Computed values

formula	system	method	remark	isotropic ⁸⁹Y hyperfine coupling a [MHz]	axial ⁸⁹Y hyperfine coupling b (A∥ = a + 2b) [MHz]
bixbyite yttria	v<sub>Y</sub>, charge +2, spin 3/2, on the Y site with 6 O at a mean 2.28 Å, about C2 symmetry, nucleus: Y with 6 O at 2.23 to 2.32 Å, 2.28 Å from the atom with the most spin, mean of 2 alike	DD-PBE0 on HSE06 geometries	the state is in doubt; the ground state is unsure; the isotropic part lacks core polarization	1.65	-0.32